Calculations on Al3InPAs3 (Pmm2, No. 25) (uniaxially strained by -0.8% along [001]) with r2SCAN yield an energy relative to the unstrained cell of 0.348 meV/atom and a uniaxial stress, positive in tension of -0.581 GPa. With r2SCAN, we obtain for chalcopyrite InCuSe2 (shear strain of +5.4% between the [001] and [100] directions) an energy relative to the unstrained cell of 7.462 meV/atom and a shear stress of 1.792 GPa. With rev-vdW-DF2, we obtain for SnC6Si (Amm2) (+2% uniaxial strain along [010]) an energy relative to the unstrained cell of 0.331 meV/atom and a uniaxial stress, positive in tension of 0.392 GPa. Calculations on WTa2B6 (R-3m, No. 166) (uniaxially strained by -2% along [11-20]) with PET-OMat-S (machine-learned potential) yield an energy relative to the unstrained cell of 5.074 meV/atom and a uniaxial stress, positive in tension of -8.629 GPa. Calculations on Ti4CN3 (Cmmm, No. 65) (uniaxially strained by +1.6% along [010], zero transverse strain) with GFN1-xTB (tight binding) yield an energy relative to the unstrained cell of 3.149 meV/atom and a uniaxial stress, positive in tension of 5.744 GPa. With SevenNet-l3i5 (machine-learned potential), we obtain for YGeTaO6 (P312) (-3% biaxial strain in the (0001) plane, other dimensions held) an energy relative to the unstrained cell of 31.55 meV/atom and a mean in-plane stress, positive in tension of -14.23 GPa. With MACE-MPA-0+D3(BJ) (machine-learned potential), we obtain for RbSc5Te8 (C2/m) (+2% uniaxial strain along [100]) an energy relative to the unstrained cell of 1.722 meV/atom and a uniaxial stress, positive in tension of 0.906 GPa. Calculations on BaGe4O9 (P321) (+0.8% biaxial strain in the (11-20) plane) with MACE-MPA-0 (machine-learned potential) yield an energy relative to the unstrained cell of 0.881 meV/atom and a mean in-plane stress, positive in tension of 1.267 GPa. Calculations on Co4Pt5Cu (P4/mmm) (+2% biaxial strain in the (001) plane) with EAM (force field) yield an energy relative to the unstrained cell of 4.712 meV/atom and a mean in-plane stress, positive in tension of 2.813 GPa. With PBEsol, we obtain for ordered AlAs0.8Sb0.2 (Imm2, No. 44) ((001) biaxial strain, ε = +1.2%) an energy relative to the unstrained cell of 2.079 meV/atom and a mean in-plane stress, positive in tension of 1.161 GPa. With LDA, we obtain for HfTa (Pm-3m) (-2.25% biaxial strain in the (001) plane) (remark: doubtful) an energy relative to the unstrained cell of 6.078 meV/atom. Calculations on Pt3Mo (Pm-3m, No. 221) ((001) biaxial strain, ε = +1.5%) with SevenNet-0 (machine-learned potential) yield an energy relative to the unstrained cell of 3.109 meV/atom and a mean in-plane stress, positive in tension of 2.038 GPa. Calculations on BaKP (F-43m, No. 216) ((110) in-plane biaxial strain of +2.4%, no out-of-plane cell relaxation) with PET-MAD-S 1.6 (machine-learned potential) yield an energy relative to the unstrained cell of 7.558 meV/atom and a mean in-plane stress, positive in tension of 1.303 GPa. Calculations on AgBC4N4 (P-43m, No. 215) ((001) in-plane biaxial strain of +1.6%, no out-of-plane cell relaxation) with LDA yield an energy relative to the unstrained cell of 2.957 meV/atom and a mean in-plane stress, positive in tension of 1.582 GPa. With PET-OMat-S (machine-learned potential), we obtain for SnGe11 (C222, No. 21) ((010) biaxial strain, ε = -0.5%) an energy relative to the unstrained cell of 0.396 meV/atom and a mean in-plane stress, positive in tension of -0.495 GPa. With PET-OMat-S (machine-learned potential), we obtain for a sheet of HfTaS2Se2 (+1.2% biaxial strain in its plane) an energy relative to the unstrained cell of 2.861 meV/atom and a mean in-plane stress, positive in tension of 1.021 N/m.